First-principles data

Calculations on In2Ge3Se2Cl2 in P-3m1 (element: Ge) with r2SCAN, with a core hole yield a mean Ge 3d5/2 binding energy with a core hole of 29.72 eV and a range of the Ge 3d5/2 binding energies over the sites of 2.72 eV.